Calculated properties

NaCoCl4 in No. 2 was studied in HSE06, where its maximum absolute local magnetic moment on Co (atomic-sphere integration) equals 3.02 μ_B and its maximum absolute local magnetic moment on Cl (atomic-sphere integration) equals 0.18 μ_B. Within r2SCAN, Na5TlF8 in No. 82 is found to have an rms vibrational amplitude of sodium along a single axis at T = 0 K of 0.069 Å, an rms vibrational amplitude of thallium along a single axis at T = 0 K of 0.032 Å and an rms vibrational amplitude of fluorine along a single axis at T = 0 K of 0.066 Å. Within r²SCAN shifted to the HSE06 gap, Sr2BiPtO6 in No. 12 is found to have a direct absorption coefficient at 589 nm of 11 per μm. Within r²SCAN+rVV10 shifted to the HSE06 gap, WMoSe2S2 in No. 187 is found to have a direct absorption coefficient at 589 nm of 6.8 per μm. Within r²SCAN+rVV10, sulvanite-type Cu3VSe4(100) on top of t-HfO2(001) is found to have a W_sep of 0.34 J/m^2. A substitutional La impurity at the Ca site in Ca2SnO4 in No. 74 (4e site at (0, 0.25, 0.61), most favorable growth conditions for the defect) was studied in r²SCAN with HSE06 band edges, where its formation energy for EF in the middle of the band gap equals -0.60 eV. Within r2SCAN, Tl2AgCuCl5 in No. 36 is found to have a TN of 15 K and a speed of the fastest magnons of 6.7 km s⁻¹. TiNbMnFe in No. 99 was studied in r2SCAN, where its hull distance equals 61 meV per atom. Within HSE06 + SOC, hole-type charge carriers in Sr3(BO3)P in No. 194 is found to have a maximum S²σ/τ at 900 K of 57 ×10¹⁰ W/(m K² s). A Mg antisite on the Ba site in Ba2MgSi2O7 in No. 113 (at the allowed chemical potentials that minimize its formation energy) was studied in r²SCAN with HSE06 band edges, where its formation energy for EF in the middle of the band gap equals 1.82 eV. The 197Au Mössbauer spectrum of Sc3FeAu2 in P4/mmm was studied in r2SCAN, where its gold quadrupole splitting Δ equals -1.02 mm/s, its principal EFG component Vzz at the Au site equals -9.64 ×10²¹ V/m² and its Au quadrupolar asymmetry parameter ηQ equals 0.00. Within r2SCAN, CoNi5Ir2 in No. 55 is found to have an absolute value of the nuclear quadrupole coupling constant of iridium of 38.4 MHz and a highest NQR transition frequency for Ir of 19.4 MHz.